Computed values

thermal atomic layer deposition of Ru on Ru(0001) from Ru(CO)5 and NH3, with Ru(CO)5 dosed first (doses: 10 Pa for 2 s then 100 Pa for 10 s, with 5 s purges) was studied in a mean-field microkinetic model on rev-vdW-DF2 (worse than guessing on published processes) (remark: this model missed its lab check; the model has no sink for the precursor's carbon, so any that stays limits growth; unlimited, CVD-like growth from an endless supply of gas), where its net Ru deposition per ALD cycle at 100 °C equals 3.2 atoms/nm².